First-principles data

| Formula | Space group | Functional | Principal plasma energy ratio ħω_p,mid/ħω_p,max | Solar absorptance of a flat surface [%] | Visible light transmission (VLT) at 10 nm film thickness [%] | LSPR quality factor −ε′/ε″ (λ = 633 nm) | Power reflection coefficient at 633 nm [%] | Variation of reflectance R with polarisation at 633 nm [points] |
|---|---|---|---|---|---|---|---|---|
| Pt12Si5 | I4/m | r2SCAN | 1 | 44 | 23 | 0.01 | 56 | 1 |